Simulation summary

Task: estimate the rev-vdW-DF2 on r2SCAN+rVV10 geometries result for K single atom on pristine 1H-phase MoTe2 monolayer, free-standing (remark: the same calculation in r2SCAN+rVV10 missed its lab check).
Answer: binding energy (at its deepest site, against the free atom, positive if bound) 1.20 eV and energy relative to the free atom (at the transition state for passing through) 4.17 eV

Q: What does RPBE on rescaled r2SCAN geometries give for interstitial O paired with Ti substituting for Cu in copper (Fm-3m) (108-site cell, d_pair = 4.12 Å, 1 host neighbor in common, CN(O–Cu) = 6) (remark: not checked against measurements)?
A: The binding energy (positive if they attract) is 0.054 eV.

Q: What does RPBE on r2SCAN+rVV10 geometries give for an Ni adatom on suspended graphene with a double vacancy in which 4 of the edge carbons are substituted by N (remark: the same calculation in r2SCAN+rVV10 missed its lab check)?
A: The binding energy (at its deepest site, against the free atom, positive if bound) is 6.74 eV and the energy relative to an adatom on the pristine sheet (at its deepest site) is -5.98 eV.

Task: estimate the RPBE on r2SCAN+rVV10 geometries result for one K atom on unsupported monolayer h-BN with a di-vacancy defect (remark: the same calculation in r2SCAN+rVV10 missed its lab check).
Answer: binding energy (at its deepest site, against the free atom, positive if bound) 3.32 eV, energy relative to the free atom (at the transition state for passing through) 1.46 eV, energy relative to an adatom on the pristine sheet (at its deepest site) -3.39 eV and energy relative to an adatom on the pristine sheet (at the transition state for passing through) 1.38 eV

Q: What does rev-vdW-DF2 on r2SCAN+rVV10 geometries give for one Ca atom on a free-standing 1H-MoS2 sheet missing one complete MoS_6 trigonal prism (remark: the same calculation in r2SCAN+rVV10 missed its lab check; the empty opening is metastable)?
A: The binding energy (at its deepest site, against the free atom, positive if bound) is 5.11 eV, the energy relative to the free atom (at the transition state for passing through) is -4.45 eV, the energy relative to an adatom on the pristine sheet (at its deepest site) is -3.76 eV and the energy relative to an adatom on the pristine sheet (at the transition state for passing through) is -3.09 eV.

Q: What does RPBE on rescaled r2SCAN geometries give for the interstitial O-O pair in aluminium (Fm-3m) (108-site supercell, O–O distance 3.35 Å, no shared host neighbors, each O coordinated by 4 Al) (remark: not checked against measurements; takes r2SCAN's k-mesh correction, which is too large for this functional; may not be converged with the k-mesh)?
A: The binding energy (positive if they attract) is 0.045 eV.

Task: estimate the RPBE on r2SCAN+rVV10 geometries result for Ta single atom + V_Te(top) + V_Te(bottom), same column, in free-standing 1H-MoTe2 monolayer (remark: the same calculation in r2SCAN+rVV10 missed its lab check).
Answer: binding energy (at its deepest site, against the free atom, positive if bound) 6.00 eV, energy relative to the free atom (at the transition state for passing through) -5.05 eV, energy relative to an adatom on the pristine sheet (at its deepest site) -4.33 eV and energy relative to an adatom on the pristine sheet (at the transition state for passing through) -3.38 eV

Q: What does PBEsol on rescaled r2SCAN geometries give for interstitial C paired with Ti substituting for Al in copper dialuminide (I4/mcm) (θ phase, 96-atom host supercell) (remark: not checked against measurements; the interaction reaches far, so further shells and periodic images may matter)?
A: The binding energy (of the most stable configuration found, positive if they attract) is 0.258 eV.

Q: What does r2SCAN+rVV10 give for an Ga adatom on suspended graphene with a double vacancy in which 4 of the edge carbons are substituted by O (remark: this method missed its lab check)?
A: The binding energy (at its deepest site, against the free atom, positive if bound) is 1.26 eV, the energy relative to the free atom (at the transition state for passing through) is 0.38 eV, the energy relative to bulk Ga (at its deepest site) is 1.78 eV, the energy relative to bulk Ga (at the transition state for passing through) is 3.42 eV, the energy relative to an adatom on the pristine sheet (at its deepest site) is -0.27 eV and the energy relative to an adatom on the pristine sheet (at the transition state for passing through) is 1.37 eV.

Q: What does RPBE on r2SCAN+rVV10 geometries give for single Li atom on a pristine 2D GaSe sheet, one monolayer thick and freestanding (remark: the same calculation in r2SCAN+rVV10 missed its lab check; may not be converged)?
A: The binding energy (at its deepest site, against the free atom, positive if bound) is 0.89 eV and the energy relative to the free atom (at the transition state for passing through) is 0.14 eV.

Q: What does r2SCAN+rVV10 on rev-vdW-DF2 geometries give for one Na atom on free-standing monolayer 1H-TaS2 with one S vacancy in the upper face (remark: this method missed its lab check; noisy, as this method makes the sheet falsely magnetic; a site away from the opening is lower)?
A: The binding energy (at its deepest site, against the free atom, positive if bound) is 2.82 eV and the energy relative to an adatom on the pristine sheet (at its deepest site) is 0.27 eV.

Task: estimate the HSE06+rVV10 on r2SCAN+rVV10 geometries result for one V adatom on free-standing monolayer h-BN with a four-atom hole (one N and its three neighbours) whose 6 rim atoms are replaced by O (remark: the same calculation in r2SCAN+rVV10 missed its lab check).
Answer: binding energy (at its deepest site, against the free atom, positive if bound) 0.62 eV, energy relative to the free atom (at the transition state for passing through) -0.58 eV, energy relative to an adatom on the pristine sheet (at its deepest site) -0.07 eV and energy relative to an adatom on the pristine sheet (at the transition state for passing through) -0.03 eV

Task: estimate the RPBE on r2SCAN+rVV10 geometries result for free-standing monolayer 1H-MoS2 with a 21.8°, S-S-bonded 5-7 tilt boundary and one adsorbed Au atom (remark: the same calculation in r2SCAN+rVV10 missed its lab check).
Answer: binding energy (at its deepest site, against the free atom, positive if bound) 0.37 eV, energy relative to the free atom (at the transition state for passing through) 0.56 eV, energy relative to an adatom on the pristine sheet (at its deepest site) -0.04 eV and energy relative to an adatom on the pristine sheet (at the transition state for passing through) 0.89 eV

Q: What does RPBE on r2SCAN+rVV10 geometries give for single Cu atom on unsupported graphene with a six-carbon hole (one ring) functionalized with H, one per rim atom on all 6 rim atoms (remark: the same calculation in r2SCAN+rVV10 missed its lab check)?
A: The binding energy (at its deepest site, against the free atom, positive if bound) is 0.25 eV and the energy relative to an adatom on the pristine sheet (at its deepest site) is -0.36 eV.

Task: estimate the rev-vdW-DF2 on r2SCAN+rVV10 geometries result for one Zn atom on free-standing monolayer 1H-MoS2 with two neighbouring empty S columns (remark: the same calculation in r2SCAN+rVV10 missed its lab check).
Answer: binding energy (at its deepest site, against the free atom, positive if bound) 0.85 eV, energy relative to the free atom (at the transition state for passing through) 1.01 eV, energy relative to an adatom on the pristine sheet (at its deepest site) -0.70 eV and energy relative to an adatom on the pristine sheet (at the transition state for passing through) 1.16 eV

Task: estimate the rev-vdW-DF2 on r2SCAN+rVV10 geometries result for one Ni atom on free-standing monolayer 1H-WSe2 with two neighbouring Se vacancies in the upper face (remark: the same calculation in r2SCAN+rVV10 missed its lab check).
Answer: binding energy (at its deepest site, against the free atom, positive if bound) 4.60 eV, energy relative to the free atom (at the transition state for passing through) -1.57 eV, energy relative to an adatom on the pristine sheet (at its deepest site) -1.82 eV and energy relative to an adatom on the pristine sheet (at the transition state for passing through) 1.21 eV